First-principles data

DFT (LDA) gives Zr₄Si₅P₃ [Pm, monoclinic] a heat of formation of -0.82 eV/atom.